Computed values

## Ti2Ga (Cmcm), +1.5% [001]/[100] shear strain
DFT (PBEsol) results
remark: doubtful: the average over energy may be far from the value at the Fermi level itself, and can even change the other way
density of states within about 0.2 eV of the Fermi level: 0.994 states/eV per atom

## Hf3ZrCN2 (R3m), uniaxial strain ε = +1.5% along [11-20]
r2SCAN meta-GGA results
density of states within about 0.2 eV of the Fermi level: 0.397 states/eV per atom

## SrPdAgAsSb (P4/nmm), on the lattice of SrPdCuAsSb
HSE06 hybrid DFT results
density of states within about 0.2 eV of the Fermi level: 0.293 states/eV per atom

## Pd2CuGa (P4/mmm), +1.6% biaxial strain in the (001) plane
SCAN results
density of states within about 0.2 eV of the Fermi level: 0.197 states/eV per atom
mean Fermi velocity: 6.561 10⁵ m/s

## LiSmPd2P2 (P-3m1), uniaxial strain ε = -2.4% along [1-100]
BEEF-vdW results
density of states within about 0.2 eV of the Fermi level: 1.442 states/eV per atom
spin polarisation near the Fermi level: 66.16 %
largest spin moment on one atom: 5.366 μB

## W2IrPtNi2 (P4mm)
HLE17 results
remark: doubtful
density of states within about 0.2 eV of the Fermi level: 0.919 states/eV per atom

## Co3Si (P63/mmc), -3% uniaxial strain along [1-100]
r2SCAN meta-GGA results
density of states within about 0.2 eV of the Fermi level: 0.905 states/eV per atom
energy relative to the unstrained cell: 11.89 meV/atom
uniaxial stress, positive in tension: -12.63 GPa

## CaLu3Se4 (Cmmm), constrained to the CaLa3Se4 lattice
DFT (PBEsol) results
density of states within about 0.2 eV of the Fermi level: 0.549 states/eV per atom
shear modulus (Hill average): 16.02 GPa
Young's modulus (Hill average): 39.66 GPa
Poisson's ratio (Hill average): 0.237
longitudinal speed of sound in a polycrystal: 2.611 km/s
transverse speed of sound in a polycrystal: 1.532 km/s

## L12 NbCo3 (Pm-3m)
LDA+SOC results
density of states within about 0.2 eV of the Fermi level: 1.064 states/eV per atom
mean Fermi velocity: 2.521 10⁵ m/s

## TaPd6Al (P4/mmm)
HSE06 hybrid DFT results
density of states within about 0.2 eV of the Fermi level: 0.108 states/eV per atom

## Hf3PdCoAgAl3 (P-6)
r2SCAN meta-GGA results
density of states within about 0.2 eV of the Fermi level: 0.402 states/eV per atom

## TiMoMn4 (F-43m), (001) biaxial strain, ε = +1.6%
r2SCAN meta-GGA results
remark: doubtful: the average over energy may be far from the value at the Fermi level itself, and can even change the other way
density of states within about 0.2 eV of the Fermi level: 1.449 states/eV per atom

## Ta4AuC2As (P-6m2), -0.8% biaxial strain in the (0001) plane
r2SCAN+rVV10 results
remark: doubtful: the average over energy may be far from the value at the Fermi level itself, and can even change the other way
density of states within about 0.2 eV of the Fermi level: 0.354 states/eV per atom

## YLuSi2 (Amm2)
r2SCAN meta-GGA results
density of states within about 0.2 eV of the Fermi level: 0.451 states/eV per atom
mean Fermi velocity: 5.063 10⁵ m/s
shear modulus (Hill average): 70.40 GPa
Young's modulus (Hill average): 170.1 GPa
Poisson's ratio (Hill average): 0.208
longitudinal speed of sound in a polycrystal: 5.466 km/s

## Pt (R-3m)
WC results
density of states within about 0.2 eV of the Fermi level: 1.848 states/eV per atom
mean Fermi velocity: 3.526 10⁵ m/s

## ZrCdAl2 (P4/mmm), on the lattice of ZrGaAl2
r2SCAN+rVV10 results
density of states within about 0.2 eV of the Fermi level: 0.234 states/eV per atom
mean Fermi velocity: 8.646 10⁵ m/s